Computed values

GGA-PBEsol predicts that a (110) film of Sc2ZnGa (approximately 9 Å thick, with In on the outermost Ga sites) has an avg. NN distance rNN of 2.846 Å, a z_max − z_min of the atomic positions of 7.235 Å and a dNN between a substituted site and the rest of the film of 2.904 Å.